Calculated properties

Compound	Space group	System	Functional	Remark	Largest on-site spin moment [Bohr magnetons]
Tl₂MnCl₂Br₄ (101) surface	I4/mmm	slab thickness = 5.7 Å	DFT-PBEsol	-	2.797
Li₃SbNi₂O₆ (010) surface	C2/m	slab thickness = 4.5 Å	DFT-PBEsol	-	1.362
Na₂AuCoO₄ (010) surface	Amm2	slab thickness = 7.2 Å	PBEsol+U	not the ground state	1.738
GdSbO₄	P2/c	-	HISS	-	6.924
PuOF (100) surface	P4/nmm	slab thickness = 7.8 Å	DFT-r2SCAN	-	5.002
HfZrVS₆	R3	-	HISS	-	1.064
MnPtCuAl (110) surface	F4̄3m	slab thickness = 4.2 Å	DFT-HSE06	-	4.436
CsCrTe₂	R3m	-	DFT-r2SCAN	-	3.411